Computed values

* the reaction Rh(CH2CHCHCH2)(Cp)* → Rh(cyclo[CCHCHCHCH])(CH2CHCHCH2)* + H* on Rh(111) precovered with 10.2 O per nm², 1.57 nm² cell: RPBE//rev-vdW-DF2 (remark: only an estimate, as no saddle converged) apparent activation energy relative to the gas-phase reactant 2.17 eV, change in apparent activation energy relative to the clean surface, both measured from the gas phase 2.05 eV